[HISS] sapphire (alumina), defect pair of H in an interstitial position and Hf replacing Al, spin state with total moment 0 μB for defect charge +2 and 1 μB for defect charge +1, metastable form of the defect at charge +2 (remark: one charge is never the lowest (negative U); the pair isn't bound at some charges; this method missed its lab check): transition level above valence band (+2/+1) = 5.79 eV, transition level below conduction band (+2/+1) = 3.65 eV
[DD-r2SCAN] C (Fd-3m), Ge on C's site next to Mg on C's site, in its lowest form at each charge: transition level above valence band (+1/0) = 0.60 eV, pressure coefficient of the transition level's height above the valence band (+1/0) = -2 meV/GPa, pressure coefficient of the transition level's depth below the conduction band (+1/0) = 8 meV/GPa
[G₀W₀@r2SCAN + r2SCAN relaxation energies] trigonal yttrium oxyfluoride, Ag replacing Y (remark: less sure for a partly filled d or f shell; the host's gap may be too narrow; not converged with the cell's size; not checked against measurements): transition level above valence band (0/-1) = 1.85 eV, transition level above valence band (-1/-2) = 2.93 eV
[r2SCAN+rVV10 with HSE06 band edges + a hydrogenic model with r2SCAN's band mass] B1 lead selenide, C replacing Se (remark: spin-orbit coupling matters here, and is left out; this method missed its lab check): transition level above valence band (0/-1) = 0.00 eV, transition level below conduction band (0/-1) = 0.72 eV, transition level above valence band (-1/-2) = 0.00 eV, transition level below conduction band (-1/-2) = 0.72 eV
[DD-r2SCAN] wurtzite AlN (P63mc), Tc on Al's site, net spin 2 μB at charge +2 and 1 μB at charge +1: transition level above valence band (+2/+1) = 2.38 eV, transition level below conduction band (+2/+1) = 4.27 eV
[HSE06] BiSbTe₃ (P2/m), Cl in an interstitial position, ordered alloy (remark: an unsure finite-size correction; a lower state may be missing; spin-orbit coupling matters here, and is left out; this method missed its lab check): transition level above valence band (+1/-1) = 0.27 eV, transition level below conduction band (+1/-1) = 0.36 eV
[HSE06] InGaZnO₄ (IGZO) (P2/m), defect pair of Sn replacing Ga and N replacing O, cation-ordered structure, O site coordinated by 2 Ga + 2 Zn (mean distance 2.03 Å), total magnetic moment 1 μB for q = +3 and 0 μB for q = +2 (remark: one charge is never the lowest (negative U); the pair isn't bound at some charges): transition level above valence band (+3/+2) = 0.58 eV, transition level below conduction band (+3/+2) = 2.44 eV
[HSE06] alpha-quartz silica (P3₂21), defect pair of Li in an interstitial position and C replacing O, lowest-energy configuration for each charge state (remark: not checked against measurements): transition level above valence band (0/-1) = 4.31 eV, pressure coefficient of the transition level's height above the valence band (0/-1) = 8 meV/GPa, pressure coefficient of the transition level's depth below the conduction band (0/-1) = 98 meV/GPa
[HSE06] baddeleyite-type hafnium oxide, defect pair of W replacing Hf and Si replacing Hf, spin state with total moment 1 μB for defect charge -1 and 2 μB for defect charge -2, metastable form of the defect at charge -1 (remark: may be a broken-symmetry spin state): transition level above valence band (-1/-2) = 4.82 eV, transition level below conduction band (-1/-2) = 0.90 eV
[r2SCAN+rVV10 with HSE06 band edges] ordered Mg₀.₇₅Cd₀.₂₅Te (P4̄3m), C replacing Cd, ordered alloy (remark: spin-orbit coupling matters here, and is left out; the host's gap may be too narrow): transition level above valence band (+2/+1) = 0.43 eV, transition level below conduction band (+2/+1) = 2.32 eV, transition level above valence band (+1/0) = 0.92 eV, transition level below conduction band (+1/0) = 1.83 eV
[HISS] zinc-blende ZnS (F-43m), Ag on Zn's site, net spin 1 μB at charge 0 and 0 μB at charge -1 (remark: this method missed its lab check): transition level above valence band (0/-1) = 0.70 eV, transition level below conduction band (0/-1) = 3.22 eV [lab value: ZnS (phase not stated): defect level above the valence band 720 meV (for Ag, acceptor)]
[rev-vdW-DF2] Pt atom adsorbed on the surface of a freestanding 1T-PtS₂ monolayer (remark: such values missed their lab check): transition level above valence band (+1/0) = 0.12 eV, transition level below conduction band (+1/0) = 1.64 eV, transition level relative to the vacuum level (+1/0) = -6.44 eV, transition level above valence band (0/-1) = 1.88 eV, transition level below conduction band (0/-1) = -0.12 eV, transition level relative to the vacuum level (0/-1) = -4.68 eV
[rev-vdW-DF2] a vacancy of B beside O on N's site in free-standing monolayer h-BN (remark: such values missed their lab check): transition level above valence band (0/-1) = 1.85 eV, transition level relative to the vacuum level (0/-1) = -4.12 eV
[DD-r2SCAN] wurtzite GaN (P63mc), F on N's site next to Mn on Ga's site, in its lowest form at each charge (remark: not checked against measurements): transition level above valence band (+1/-1) = 3.27 eV, pressure coefficient of the transition level's height above the valence band (+1/-1) = 0 meV/GPa, pressure coefficient of the transition level's depth below the conduction band (+1/-1) = 38 meV/GPa
[HSE06] ordered Sc₀.₁₂₅Al₀.₈₇₅N (Cm), Nb replacing Sc, ordered alloy (remark: less sure for a partly filled d or f shell; the host's gap may be too narrow): transition level above valence band (+2/+1) = 3.04 eV, transition level below conduction band (+2/+1) = 2.30 eV, transition level above valence band (+1/0) = 3.79 eV, transition level below conduction band (+1/0) = 1.55 eV, transition level above valence band (0/-1) = 5.14 eV, transition level below conduction band (0/-1) = 0.21 eV
[DD-RSH-CAM] Pb2ZrTiO6 (R3m), Re on Ti's site (remark: spin-orbit coupling matters here, and is left out; less sure for a partly filled d or f shell): transition level above valence band (+3/+2) = 1.82 eV, transition level below conduction band (+3/+2) = 2.60 eV
[HSE06 + a hydrogenic model with r2SCAN's band mass] ordered Mg₀.₅Zn₀.₅O (Pmc2₁), B replacing Zn, ordered alloy (remark: the host's gap may be too narrow; this method missed its lab check): transition level above valence band (+1/0) = 3.78 eV, transition level below conduction band (+1/0) = 0.08 eV
[r2SCAN with HSE06 band edges] GaP (gallium phosphide), Ir replacing Ga (remark: spin-orbit coupling matters here, and is left out; less sure for a partly filled d or f shell; a charge may not be stable): transition level above valence band (+2/+1) = 0.17 eV, transition level below conduction band (+2/+1) = 2.09 eV
[HISS] 4H-silicon carbide (P6₃mc), defect pair of the C self-interstitial and Sc replacing Si, at the k site of Si, total magnetic moment 0 μ_B for q = +3 and 1 μ_B for q = +2 (remark: the same atoms are lower as another defect; one charge is never the lowest (negative U); an unsure charge correction; this method missed its lab check): transition level above valence band (+3/+2) = 0.49 eV, transition level below conduction band (+3/+2) = 3.19 eV
[HSE06] ferroelectric lithium tantalate (R3c), In replacing Ta (remark: a charge may not be stable; the host's gap is unsure): transition level above valence band (+4/+3) = 0.61 eV, transition level below conduction band (+4/+3) = 4.82 eV, transition level above valence band (+3/+2) = 0.82 eV, transition level below conduction band (+3/+2) = 4.61 eV
[r²SCAN] MgO (magnesium oxide), Mg vacancy, total magnetic moment 2 μB for q = 0 and 1 μB for q = -1 (remark: less sure for a partly filled level; this method missed its lab check): transition level above valence band (0/-1) = 0.29 eV, transition level below conduction band (0/-1) = 5.40 eV
[rev-vdW-DF2] an adatom of F on free-standing monolayer MoS2 (2H) under 4% biaxial tension (remark: depends on the cell's size; such values missed their lab check): transition level above valence band (0/-1) = 0.76 eV, transition level below conduction band (0/-1) = 0.14 eV, transition level relative to the vacuum level (0/-1) = -5.17 eV
[G₀W₀@r2SCAN + r2SCAN relaxation energies] rhombohedral lanthanum aluminate (R3̄c), Ni in an interstitial position (remark: not converged with the cell's size; a lower state may be missing; less sure for a partly filled d or f shell; r2SCAN misplaces the host's 4f levels; the carriers may be the host's own; a charge may not be stable; the host's gap may be too narrow; not checked against measurements): transition level above valence band (+3/+2) = 0.02 eV
[DD-RSH-CAM] magnesium aluminate spinel, Ta replacing Mg (remark: spin-orbit coupling matters here, and is left out; less sure for a partly filled d or f shell; the host's gap may be too wide): transition level above valence band (+3/+2) = 5.01 eV, transition level below conduction band (+3/+2) = 4.22 eV, transition level above valence band (+2/+1) = 5.77 eV, transition level below conduction band (+2/+1) = 3.46 eV, transition level above valence band (+1/0) = 7.54 eV, transition level below conduction band (+1/0) = 1.69 eV